Simulation summary

vdW-DF-cx gives RuNbLaKO6 (F-43m, no. 216) (uniaxial strain ∥ [111]: +3%) a magnetic moment of 0.00 μ_B/atom.